DFT results

compound & case & functional & remark & log10 of the gas pressure in bar (25 °C) & log10 of the gas pressure in bar (100 °C) & log10 of the gas pressure in bar (400 °C) \\
\hline
excess nitrogen atom in a-MoN & gas-phase N$_2$ in equilibrium with the half-filled most stable site, ideal-gas approximation, mean over simulation cells & PBEsol on rescaled r²SCAN geometries & not checked against measurements; a most stable site has a host atom moved to another place, and a lower one may have been missed; a learned potential made the glass & -21.6 & -15.4 & -4.6 \\
excess nitrogen atom in a-Ti$_{37}$Al$_{27}$C$_{36}$ & gas-phase N$_2$ in equilibrium with the half-filled most stable site, ideal-gas approximation, mean over simulation cells & PBEsol on rescaled r²SCAN geometries & not checked against measurements; the glass itself settled at a site, which makes this unsure; a learned potential made the glass & -67.3 & -51.9 & -24.9 \\
excess hydrogen atom in a-Ta$_4$N$_5$ & gas-phase H$_2$ in equilibrium with the half-filled most stable site, ideal-gas approximation, mean over simulation cells & r2SCAN & not checked against measurements; a learned potential made the glass & -3.2 & -1.2 & 2.4 \\
excess chlorine atom in a-TaN & gas-phase Cl$_2$ in equilibrium with the half-filled most stable site, ideal-gas approximation, mean over simulation cells & PBEsol on rescaled r²SCAN geometries & not checked against measurements; a most stable site has a host atom moved to another place, and a lower one may have been missed; the glass itself settled at a site, which makes this unsure; a learned potential made the glass & -20.2 & -14.2 & -3.7 \\
excess fluorine atom in a-Mo$_2$C & gas-phase F$_2$ in equilibrium with the half-filled most stable site, ideal-gas approximation, mean over simulation cells & RPBE on rescaled r²SCAN geometries & not checked against measurements; a most stable site has a host atom moved to another place, and a lower one may have been missed; a site's energy may be too low, if the glass itself settled; a learned potential made the glass & -32.0 & -23.8 & -9.4 \\
excess nitrogen atom in a-TaN & gas-phase N$_2$ in equilibrium with the half-filled most stable site, ideal-gas approximation, mean over simulation cells & PBEsol on rescaled r²SCAN geometries & not checked against measurements; the glass itself settled at a site, which makes this unsure; a most stable site has a host atom moved to another place, and a lower one may have been missed; a learned potential made the glass & -56.3 & -43.1 & -19.8 \\
excess chlorine atom in a-WSi$_2$ & gas-phase Cl$_2$ in equilibrium with the half-filled most stable site, ideal-gas approximation, mean over simulation cells & RPBE on rescaled r²SCAN geometries & not checked against measurements; the glass itself settled at a site, which makes this unsure; a site's energy may be too low, if the glass itself settled; a most stable site has a host atom moved to another place, and a lower one may have been missed; a learned potential made the glass & 47.4 & 39.8 & 26.1 \\
an extra Cl atom in amorphous Ti42Si8N50 & mean over cells, most stable site half filled in equilibrium with ideal Cl2 gas & RPBE on rescaled r²SCAN geometries & not checked against measurements; a most stable site has a host atom moved to another place, and a lower one may have been missed; the glass itself settled at a site, which makes this unsure; a site's energy may be too low, if the glass itself settled; a learned potential made the glass & -28.2 & -20.7 & -7.5 \\
excess fluorine atom in a-Ta$_4$N$_5$ & gas-phase F$_2$ in equilibrium with the half-filled most stable site, ideal-gas approximation, mean over simulation cells & RPBE on rescaled r²SCAN geometries & not checked against measurements; a most stable site has a host atom moved to another place, and a lower one may have been missed; a learned potential made the glass & -114.0 & -89.4 & -45.8 \\
excess fluorine atom in a-TaN & gas-phase F$_2$ in equilibrium with the half-filled most stable site, ideal-gas approximation, mean over simulation cells & r2SCAN & not checked against measurements; a learned potential made the glass & -128.4 & -100.8 & -52.1 \\
excess oxygen atom in a-W$_2$N & mean over cells, most stable site half filled in equilibrium with ideal triplet O2 gas & PBEsol on rescaled r²SCAN geometries & not checked against measurements; a cell of the glass isn't fully settled; a learned potential made the glass & -92.9 & -72.3 & -35.8 \\
excess fluorine atom in a-Ti$_{35}$Al$_{15}$N$_{50}$ & gas-phase F$_2$ in equilibrium with the half-filled most stable site, ideal-gas approximation, mean over simulation cells & r2SCAN & not checked against measurements; a most stable site has a host atom moved to another place, and a lower one may have been missed; a learned potential made the glass & -162.4 & -128.0 & -67.1 \\
excess fluorine atom in a-Ru$_{50}$Ta$_{50}$ & gas-phase F$_2$ in equilibrium with the half-filled most stable site, ideal-gas approximation, mean over simulation cells & RPBE on rescaled r²SCAN geometries & not checked against measurements; a learned potential made the glass & -42.2 & -32.0 & -14.0 \\
an extra O atom in amorphous Ru72B28 & mean over cells, most stable site half filled in equilibrium with ideal triplet O2 gas & r2SCAN & not checked against measurements; a learned potential made the glass & -11.5 & -7.2 & 0.3 \\
an extra H atom in amorphous Ta36Si14N50 & mean over cells, most stable site half filled in equilibrium with ideal H2 gas & RPBE on rescaled r²SCAN geometries & not checked against measurements; a cell of the glass isn't fully settled; a learned potential made the glass & -0.6 & 0.9 & 3.7 \\
excess fluorine atom in a-WSi$_2$ & gas-phase F$_2$ in equilibrium with the half-filled most stable site, ideal-gas approximation, mean over simulation cells & RPBE on rescaled r²SCAN geometries & not checked against measurements; a cell of the glass isn't fully settled; a most stable site has a host atom moved to another place, and a lower one may have been missed; a learned potential made the glass & -61.0 & -47.0 & -22.4 \\
an extra O atom in amorphous Ta50N32O18 & mean over cells, most stable site half filled in equilibrium with ideal triplet O2 gas & RPBE on rescaled r²SCAN geometries & not checked against measurements; a learned potential made the glass & -108.3 & -84.6 & -42.7 \\